Calculated properties

SnGe<sub>2</sub>N<sub>4</sub> (Imma), -0.75% isotropic strain within the (001) plane / DFT (PBE) / m<sub>e</sub>* 0.13 m_e